DFT results

Compound; Case; Theory; Remark; C_Q(¹¹⁵In) [MHz]
InGaZnO₄ in a low-density amorphous state at 4.75 g/cm³; "In atom (bonded to 4 O; 3.45 Å from the defect) at interstitial H (charge +1; as a hydroxyl; nearest metals Zn at 2.4 Å, Zn at 2.4 Å, Ga at 2.7 Å, In at 2.9 Å and Zn at 3.4 Å)"; LAK on r2SCAN geometries; "such values missed their lab check, which had only other elements; a learned potential made the glass"; 152